DFT results

At the HSE06 on r2SCAN geometries level, a Ga atom (bonded to 4 O; 3.90 Å from the defect) at an O vacancy holding one H (charge -1; as H on metal; the missing O was bonded to 1 In and 2 Ga; nearest metals Ga at 1.6 Å, Ga at 1.8 Å, In at 2.3 Å, Zn at 3.2 Å and Zn at 3.2 Å) in amorphous InGaZnO4 with a low mass density of 4.75 g cm⁻³ (remark: such values missed their lab check; a learned potential made the glass; metals trap two of the electrons, and in HSE06 such forms are almost never as stable as charge +1; the sign means little, as η is near 1) shows a C_Q (e²qQ/h) of ⁷¹Ga of 13.4 MHz.